{"compound": "H-terminated 4H-SiC(0001) (one H per surface Si atom)", "system": "reaction Si-H* + aniline → Si-NHPh* + H2, 0.98 nm² cell, gas at 10 Pa", "method": "transition-state theory on optB88-vdW//r2SCAN+rVV10", "remark": "r2SCAN+rVV10 missed its lab check on sticking probabilities; on the hexagonally stacked one of this polytype's two terraces", "log10 of net reaction events per site per second at 150 °C, disregarding competing reactions": -19.4, "log10 of net reaction events per site per second at 250 °C, disregarding competing reactions": -15.9, "log10 of net reaction events per site per second at 350 °C, disregarding competing reactions": -13.5, "log10 of net reaction events per site per second at 450 °C, disregarding competing reactions": -11.7}
{"compound": "β-Si₃N₄", "system": "phosphorus-on-silicon substitution, charge +1, Cs symmetry, atom: the defect's P, with 4 N as neighbours", "method": "PBEsol at r2SCAN's lattice", "highest local vibrational mode (LVM) frequency with only this atom allowed to move [cm^-1]": 633}
{"compound": "Si", "system": "germanium–carbon complex (Ge_Si–Cᵢ), charge 0, Cs symmetry, local vibrational mode: the highest of 2", "method": "RPBE at r2SCAN's lattice", "vibrational wavenumber in the harmonic approximation using a cell with 64 sites and a single k point [cm^-1]": 966}
{"compound": "gaseous CH2Cl2⁻", "system": "doublet, in loosely held pieces, anion of: dichloromethane", "method": "ωB97X-D3(BJ)", "highest H Hirshfeld spin population": 0.05, "lowest Hirshfeld atomic spin density among the Cl atoms": 0.00, "highest Cl Hirshfeld spin population": 0.17}
{"compound": "reaction InF(NH₂)₂⁺(g) → InF(NH₂)⁺(g) + NH₂(g)", "method": "ωB97M-V//ωB97X-D3(BJ)", "remark": "not checked against measurements", "ΔE_diss(0 K) [eV]": 1.68}
{"compound": "KCu2Se2", "space_group": "I4/mmm", "system": "r2SCAN structure", "method": "r2SCAN + SOC + Boltzmann transport with a constant mean free path", "remark": "the same calculation in r2SCAN missed its lab check; so anisotropic that a polycrystal's value can lie far from the mean", "effective carrier density derived from the magnitude of the averaged Hall coefficient at 295 K [×10²² cm⁻³]": 1.29, "Hall mobility μH at 295 K per nanometer of mean free path [cm²/Vs]": 1.95}
{"compound": "β1-NiZn", "space_group": "P4/mmm", "system": "r2SCAN structure", "method": "HSE", "ballistic conductance per unit area across the (001) plane [×10¹⁵ S/m²]": 1.05, "ballistic conductance per unit area across the (100) plane [×10¹⁵ S/m²]": 0.672, "ballistic conductance per unit area across the (110) plane [×10¹⁵ S/m²]": 0.576, "ballistic conductance per unit area across the (101) plane [×10¹⁵ S/m²]": 0.778, "ballistic conductance per unit area across the (111) plane [×10¹⁵ S/m²]": 0.730}
{"compound": "C", "space_group": "#227", "system": "silicon in an interstitial position, neutral, 2 unpaired electrons", "method": "r2SCAN + T-matrix and Boltzmann transport", "remark": "this method missed its lab check; leaves out scattering by the defect's spin or reorientation", "κ_lat(300 K) at a defect concentration of 1×10¹⁷ cm⁻³ [W/mK]": 2320, "lattice component of the thermal conductivity at 300 K with 1 × 10¹⁸ defects per cm³ [W/mK]": 2130, "phonon thermal conductivity at 300 K and a defect density of 1 × 10¹⁹ cm⁻³ [W/mK]": 1380, "κL at 300 K with 1 × 10²⁰ defects/cm³ [W/mK]": 532}